Simulation summary

A Zn atom (bonded to 4 O; 3.74 Å from the defect) at interstitial H (charge -1; as a hydroxyl; nearest metals Zn at 2.5 Å, In at 2.5 Å, Zn at 2.5 Å, In at 2.9 Å and Zn at 3.1 Å) in amorphous In-Zn oxide (In:Zn = 2:1) was studied in LAK on r2SCAN geometries (remark: such values missed their lab check; a learned potential made the glass; it may ionize in a larger cell; metals trap two of the electrons, and in HSE06 such forms are almost never as stable as charge +1), where its ⁶⁷Zn NQCC (C_Q) equals 18.2 MHz.

A Zn atom (bonded to 4 O; 2.58 Å from the defect) at interstitial H (charge -1; as a hydroxyl; nearest metals In at 2.6 Å, Zn at 2.6 Å, In at 2.6 Å, In at 2.9 Å and Zn at 2.9 Å) in amorphous In-Zn oxide (In:Zn = 1:1) was studied in LAK on r2SCAN geometries (remark: such values missed their lab check; a learned potential made the glass; metals trap two of the electrons, and in HSE06 such forms are almost never as stable as charge +1; includes a lasting rearrangement of the glass), where its ⁶⁷Zn NQCC (C_Q) equals -23.7 MHz.

A Zn atom (bonded to 4 O at 1.90 to 2.10 Å) in amorphous oxide of In and Zn in the atomic ratio 1:5 (undefected host, quenched structure no. 6) was studied in HSE06 on r2SCAN geometries (remark: such values missed their lab check; a learned potential made the glass), where its ⁶⁷Zn NQCC (C_Q) equals -25.3 MHz.

A Zn atom (with a share of the trapped electrons; neighbours O at 1.94, 2.02 and 2.06 Å; nearest metal Zn at 2.38 Å; 2.4 Å from the defect) at interstitial H (charge -1; as a hydroxyl; nearest metals Zn at 2.3 Å, Zn at 2.3 Å, Zn at 2.4 Å, Zn at 2.4 Å and Zn at 2.5 Å) in amorphous oxide of Ga and Zn in the atomic ratio 1:5 was studied in LAK on r2SCAN geometries (remark: such values missed their lab check; a learned potential made the glass; it may ionize in a larger cell; metals trap two of the electrons, and in HSE06 such forms are almost never as stable as charge +1; includes a lasting rearrangement of the glass), where its ⁶⁷Zn NQCC (C_Q) equals -16.5 MHz and its η_Q equals 0.75.

A Zn atom (bonded to 4 O at 1.94 to 2.15 Å) in amorphous In-Zn oxide (In:Zn = 1:3) (defect-free, quenched sample 7) was studied in r²SCAN (remark: such values missed their lab check; a learned potential made the glass; the sign means little, as η is near 1), where its ⁶⁷Zn NQCC (C_Q) equals -13.5 MHz and its η_Q equals 0.98.

Within r²SCAN, a Zn atom (bonded to 5 O at 1.95 to 2.46 Å) in amorphous oxide of In and Zn in the atomic ratio 1:2 (undefected host, quenched structure no. 3) (remark: such values missed their lab check; a learned potential made the glass) is found to have a ⁶⁷Zn NQCC (C_Q) of 29.1 MHz and a η_Q of 0.07.

A Zn atom (neighbours O at 1.88, 2.00 and 2.06 Å; H at 1.62 Å; nearest metal In at 3.02 Å; 1.62 Å from the defect) at an O vacancy holding one H (charge -1; as H on metal; the missing O was bonded to 3 In and 1 Zn; nearest metals In at 1.9 Å, Zn at 2.2 Å, In at 2.3 Å, In at 2.5 Å and Ga at 3.2 Å) in amorphous InGaZnO_x (In/Ga/Zn molar ratio 4/1/1) was studied in r²SCAN (remark: such values missed their lab check; a learned potential made the glass; it may ionize in a larger cell; metals trap two of the electrons, and in HSE06 such forms are almost never as stable as charge +1), where its ⁶⁷Zn NQCC (C_Q) equals -20.7 MHz and its η_Q equals 0.81.

A Zn atom (bonded to 4 O; 2.28 Å from the defect) at an O vacancy (charge 0; the missing O was bonded to 2 In and 2 Zn; nearest metals Zn at 1.4 Å, In at 1.8 Å, Zn at 2.3 Å, In at 3.1 Å and Zn at 3.2 Å) in amorphous In-Ga-Zn oxide (In:Ga:Zn = 1:3:2) was studied in LAK on r2SCAN geometries (remark: such values missed their lab check; a learned potential made the glass), where its ⁶⁷Zn NQCC (C_Q) equals -29.0 MHz.